PBEsol+DMFT predicts that As substituting for Cu in CuMoO4-III (P-1) (1 in 4) (remark: not the ground state) has a maximum PM-phase persistent d-shell moment of 0.930 μ_B and a largest instantaneous d-shell magnetic moment of 1.626 μ_B.
PBEsol+DMFT gives neutral Ga on the Mn site in Mn3GaVSe8 (R3m) (26-atom host supercell) a maximum PM-phase persistent d-shell moment of 3.645 μ_B and a largest instantaneous d-shell magnetic moment of 3.810 μ_B.
PBEsol+DMFT predicts that a Sb-on-Si substitution in Heusler MnCo2Si (Fm-3m) (substituted fraction x = 1/8) has a maximum PM-phase persistent d-shell moment of 3.364 μ_B and a largest instantaneous d-shell magnetic moment of 3.550 μ_B.
PBEsol+DMFT gives P substituting for O in rutile VO2 (P42/mnm) (1 in 16) a maximum PM-phase persistent d-shell moment of 1.273 μ_B and a largest instantaneous d-shell magnetic moment of 1.806 μ_B.
PBEsol+DMFT predicts that a neutral C vacancy (7-fold site) in Y2FeC4 (Ibam) (28-atom cell) has a maximum PM-phase persistent d-shell moment of 0.241 μ_B and a largest instantaneous d-shell magnetic moment of 1.746 μ_B.
PBEsol+DMFT gives Hf2Mn3Ge (R-3m) a maximum PM-phase persistent d-shell moment of 0.847 μ_B and a largest instantaneous d-shell magnetic moment of 2.169 μ_B.
PBEsol+DMFT gives NbWMn4 (F-43m) a maximum PM-phase persistent d-shell moment of 0.528 μ_B and a largest instantaneous d-shell magnetic moment of 2.054 μ_B.
PBEsol+DMFT gives a Zr-on-Ta substitution in TaFe4Zn (F-43m) (substituted fraction x = 1/4) a maximum PM-phase persistent d-shell moment of 1.053 μ_B and a largest instantaneous d-shell magnetic moment of 2.027 μ_B.
PBEsol+DMFT gives a (110)-oriented surface of CrMn2Ga (P4/mmm) (thickness t = 4.0 Å) a maximum PM-phase persistent d-shell moment of 4.673 μ_B and a largest instantaneous d-shell magnetic moment of 4.713 μ_B.
PBEsol+DMFT predicts that Ti substituting for Hf in HfCoAl2 (P4/mmm) (1 in 8) has a maximum PM-phase persistent d-shell moment of 0.372 μ_B and a largest instantaneous d-shell magnetic moment of 1.655 μ_B.
PBEsol+DMFT predicts that TiCo8 (I4/mmm) has a maximum PM-phase persistent d-shell moment of 0.566 μ_B, a largest instantaneous d-shell magnetic moment of 1.609 μ_B and a mass enhancement factor of 1.877.
PBEsol+DMFT predicts that a 2D slab of TiF (R-3m) (4-layer slab) has a maximum PM-phase persistent d-shell moment of 0.094 μ_B, a largest instantaneous d-shell magnetic moment of 1.554 μ_B and a mass enhancement factor of 1.246.